compound & symmetry & method & shear modulus [GPa] & Young's modulus [GPa] & Poisson ratio & density [g/cm³] & hydrostatic bulk modulus [GPa] & universal anisotropy index \\
\hline
PdAg$_{4}$Zn$_{5}$ & P4/mmm & r2SCAN & 24.6 & 68.9 & 0.40 & 9.45 & 115 & 18 \\
Y$_{2}$ScMgN & P4/mmm & r2SCAN & 58.6 & 142 & 0.21 & 4.02 & 80.7 & 0.27 \\
Ni$_{2}$CoV$_{3}$(PO$_{4}$)$_{6}$ & P1 & r2SCAN+U & 58.2 & 154 & 0.32 & 3.53 & 145 & 0.21 \\
Ta2NiRh & P4mm & r2SCAN & 85.4 & 228 & 0.34 & 14.4 & 234 & 0.95 \\
Pt2Ag2Au3 & C2/m & r2SCAN & 37.5 & 104 & 0.39 & 17 & 159 & 1.0 \\
Pd$_{8}$Al$_{17}$Si$_{4}$ & I4$_{1}$/a & r2SCAN & 44.5 & 119 & 0.34 & 5.32 & 122 & 0.26 \\
C5H4O2N2 & P21/m & r2SCAN+rVV10 & 12.1 & 30.6 & 0.27 & 1.69 & 15.9 & 14 \\
InSb$_{2}$Se$_{4}$Br & C2/m & r2SCAN+rVV10 & 16.3 & 41.5 & 0.28 & 5.65 & 29.2 & 2.6 \\
Ba2MoN3 & P-1 & r2SCAN & 32.0 & 84.4 & 0.32 & 5.84 & 76.6 & 0.59 \\
SrMg$_{4}$Pd$_{2}$ & P4$_{2}$/mnm & r2SCAN & 22.7 & 59.8 & 0.32 & 4.31 & 54.0 & 0.28 \\
CuV$_{4}$S$_{8}$ & F$\bar{4}$3m & r2SCAN & 22.3 & 61.2 & 0.37 & 3.84 & 78.1 & 0.07 \\
LaZr9O20 & P1 & r2SCAN & 73.5 & 197 & 0.34 & 5.97 & 198 & 1.5 \\
Sr2PtHfO6 & P21/c & r2SCAN & 84.0 & 218 & 0.30 & 8.27 & 181 & 0.41 \\
YSc2Fe9 & R-3m & r2SCAN & 63.8 & 162 & 0.27 & 6.42 & 116 & 0.13 \\
Ca$_{2}$ZnPN & P2$_{1}$/m & r2SCAN & 43.8 & 109 & 0.24 & 3.38 & 67.7 & 0.40 \\
AgAu$_{5}$Zn$_{6}$ & Immm & r2SCAN & 22.5 & 63.7 & 0.42 & 13.2 & 128 & 11 \\